Within hybrid DFT (HSE06), TiCuAl2 [P4/mmm] is found to have a density of states within about 0.2 eV of the Fermi level of 0.308 states/eV per atom and a mean Fermi velocity of 6.800 10⁵ m/s.

TiSnSe2Te2 [C2/m] was studied in DFT (PBEsol), where its density of states within about 0.2 eV of the Fermi level equals 0.453 states/eV per atom, its shear modulus (Hill average) equals 13.89 GPa, its Young's modulus (Hill average) equals 36.72 GPa, its Poisson's ratio (Hill average) equals 0.322, its longitudinal speed of sound in a polycrystal equals 2.969 km/s and its transverse speed of sound in a polycrystal equals 1.522 km/s.

Within hybrid DFT (HSE06), ScPtPdIn [F-43m] (-3.6% biaxial strain in the (111) plane) is found to have a density of states within about 0.2 eV of the Fermi level of 0.370 states/eV per atom, a mean Fermi velocity of 8.371 10⁵ m/s, an energy relative to the unstrained cell of 39.34 meV/atom and a mean in-plane stress, positive in tension of -10.15 GPa.

Within DFT (PBEsol), NbTaV [Imma] is found to have a density of states within about 0.2 eV of the Fermi level of 1.260 states/eV per atom.

NbWSeTe3 [P3m1] was studied in hybrid DFT (HSE06), where its density of states within about 0.2 eV of the Fermi level equals 0.444 states/eV per atom.

AgSbSe3 [Cmcm] was studied in WC, where its density of states within about 0.2 eV of the Fermi level equals 0.190 states/eV per atom.

Within N12-SX, LuC8 [P6/mmm] (on the lattice of LaC8) is found to have a density of states within about 0.2 eV of the Fermi level of 0.208 states/eV per atom.

Within DFT (PBEsol), NbW3 [Fm-3m] is found to have a density of states within about 0.2 eV of the Fermi level of 0.406 states/eV per atom, a mean Fermi velocity of 8.122 10⁵ m/s, a shear modulus (Hill average) of 130.5 GPa, a Young's modulus (Hill average) of 340.3 GPa, an elastic constant C11 of 493.6 GPa and an elastic constant C12 of 187.6 GPa.

Within hybrid DFT (HSE06), Mg4TaO5 [I4/m] is found to have a density of states within about 0.2 eV of the Fermi level of 0.197 states/eV per atom.

Within DFT (r2SCAN), CaCu3B2 [P6/mmm] is found to have a density of states within about 0.2 eV of the Fermi level of 0.509 states/eV per atom, a Drude plasma energy (mean over directions) of 6.213 eV, a Drude plasma energy (in the basal plane) of 5.877 eV, a Drude plasma energy (along c) of 6.835 eV, a resistivity times mean free path, ρλ (mean over directions) of 8.156 10⁻¹⁶ Ω m² and a resistivity times mean free path, ρλ (in the basal plane) of 8.376 10⁻¹⁶ Ω m².

Within hybrid DFT (HSE06), YGe3 [Cmcm] is found to have a density of states within about 0.2 eV of the Fermi level of 0.255 states/eV per atom.

PdCuZn2 [P4/mmm] was studied in WC, where its density of states within about 0.2 eV of the Fermi level equals 0.350 states/eV per atom and its mean Fermi velocity equals 8.650 10⁵ m/s.